DFT results

Task: estimate the rev-vdW-DF2 result for C2H5 adsorbed on Pt(111) (remark: this method missed its lab check).
Answer: formation energy referenced to gas-phase CH4 and H2 0.69 eV

Q: What does r2SCAN-D4//ωB97X-D3(BJ) give for the reactant-side complex (gas-phase ligand exchange, AlCl3 + SiH(CH3)3 → AlHCl2 + SiCl(CH3)3) (singlet) (remark: not checked against measurements)?
A: The enthalpy relative to the separated reactants at 298 K is -61.6 kJ/mol.

Q: What does HSE06 give for monoclinic HfO2 with a (-131) twin boundary (remark: not checked against measurements)?
A: The interfacial energy of the grain boundary is 1.338 J m⁻².

Task: estimate the optB88-vdW//r2SCAN+rVV10 result for the reaction C5H13O2Si* → C3H7* + C2H6O2Si* at a full inhibitor layer of trimethoxy(propyl)silane (bound by Si(nPr)(OMe)3 → SiC5H13O2* + CH3O*; 1.3 per nm²) on bare C54-phase TiSi2(001) (1.57 nm² cell) (remark: r2SCAN+rVV10 missed its lab check on layers' densities and losses; other bonds change too; the products may lie far above their lowest places; the slab has a lower form).
Answer: ΔE_rxn (adsorbed products) 0.87 eV

Q: What does ωB97M-V//r2SCAN+rVV10 give for the reaction Zn(C2H5)2(g) + NH2* → NH(ZnC2H5)* + C2H6(g) (exchange with a surface group; the two bonds swap partners) at a surface Ga atom on otherwise clean GaN(10-10) (a neighbouring N bears H, 1.32 nm² cell) (remark: not checked against measurements; a barrierless path may exist; a higher saddle may lie on the way; the saddle covers only a later part of the step)?
A: The Ea from the start of the path is 1.64 eV, the transition state energy with respect to the isolated reactants is -1.51 eV and the barrier for the back reaction of the adsorbed products is 0.59 eV.

Q: What does r²SCAN give for an In atom (bonded to 6 O; 2.83 Å from the defect) at interstitial H (charge +1; as a hydroxyl; nearest metals Ga at 2.4 Å, In at 2.7 Å, Ga at 2.8 Å, In at 2.8 Å and In at 2.8 Å) in amorphous InGaZnO_x (In/Ga/Zn molar ratio 4/2/3) (remark: such values missed their lab check, which had only other elements; a learned potential made the glass)?
A: The quadrupole coupling constant C_Q of ¹¹⁵In is -145 MHz and the ηQ is 0.82.

Task: estimate the transition-state theory on r2SCAN+rVV10 result for the reaction Hf(NEtMe)4 → C12H31HfN4* + H* (by C-H scission; Hf(NEtMe)4 = tetrakis(ethylmethylamido)hafnium) on bare Cu(100) (1.01 nm² cell, gas at 10 Pa) (remark: this method missed its lab check on sticking probabilities; assumes that the H is carried off; crowded by its periodic images; with estimated vibrations).
Answer: log10 of the net turnover frequency in s⁻¹ at 150 °C, neglecting competing reactions 1.4, log10 of the net turnover frequency in s⁻¹ at 250 °C, neglecting competing reactions 3.4, log10 of the net turnover frequency in s⁻¹ at 350 °C, neglecting competing reactions 3.5 and log10 of the net turnover frequency in s⁻¹ at 450 °C, neglecting competing reactions 2.3

Q: What does PBEsol give for Ba-site-substituted BaTiO3 in the perovskite structure (2 Ca per 8 f.u.) (one quasi-random cell, stress-free, space group P4mm, pseudocubic axes a ≤ b ≤ c) (remark: not checked against measurements; the perovskite cell's tilts and polarity may come from its cation order; the cell is polar, so this may be a frozen ferroelectric's response; includes local shifts around the defects)?
A: The point-charge polarization with formal ionic charges is 30.2 μC/cm².

Q: What does HSE06 give for N on O's site in amorphous In-Ga oxide (In:Ga = 1:5) (at an O site originally bonded to Ga at 1.87 Å, Ga at 1.91 Å, Ga at 1.92 Å) (remark: a learned potential made the glass; not checked against measurements, and a related check on crystals missed; the RPA puts such levels lower in energy; one site in one model)?
A: The (+/-) transition level below the conduction band is 0.71 eV.

Task: estimate the r²SCAN result for an O atom (bonded to 2 Ga and 1 Zn; 2.70 Å from the defect) at interstitial H (charge -1; as H on metal; nearest metals Ga at 1.6 Å, Zn at 2.0 Å, Zn at 2.4 Å, Ga at 3.1 Å and Zn at 3.1 Å) in a-InGaZnO4 (cooling rate 3 K/ps) (remark: such values missed their lab check; a learned potential made the glass; usually not the lowest form at this charge).
Answer: C_Q (e²qQ/h) of ¹⁷O 4.82 MHz and ηQ 0.52

Q: What does one-shot HSE06 on r2SCAN+rVV10 orbitals and geometries give for a freestanding (011)-oriented ZrO2 thin film 6 cation layers thick, cut from the ferroelectric orthorhombic Pca2_1 phase (polar axis c, with 3 H2O taken up on each face and 1 × (H⁺ taken off on the positive face and H⁺ added on the negative face) per 38 Å² cell) (remark: not checked against measurements; sensitive to the arrangement of H; the k-mesh can miss a band edge)?
A: The electron affinity E_vac − EC (bulk EC, surface with positive bound polarization charge) is 1.61 eV and the electron affinity (EA) based on the bulk conduction band edge, on the face with negative polarisation charge is 1.32 eV.

Q: What does rev-vdW-DF2//r2SCAN+rVV10 give for C2H4 adsorbed on Si(111) with monolayer CH3 termination of the top Si atoms (coverage 0.87 per nm², intact) (remark: not checked against measurements; at best metastable, as a reacted form is lower in r2SCAN+rVV10)?
A: The adsorption energy, defined as E(adsorbate/surface) − E(surface) − E(free adsorbate) is -0.14 eV.